SnSeS in P3m1, point defect Cl_S; r²SCAN+rVV10, against HSE06's band edges; dopant donor level below the CBM: 0.07 eV; distance of the deepest charge transition level from the closer band edge: 0.07 eV